MgZn3Se4 (P-43m), Cr on Mg's site, an ordered alloy; DD-RSH-CAM; shortest Cr–Se separation, defect charge +1 2.45 Å; displacement of Cr from the lattice site in charge state +1 0.12 Å; shortest Cr–Se separation, defect charge 0 2.55 Å; displacement of Cr from the lattice site in charge state 0 0.01 Å; shortest Cr–Se separation, defect charge -1 2.57 Å; displacement of Cr from the lattice site in charge state -1 0.01 Å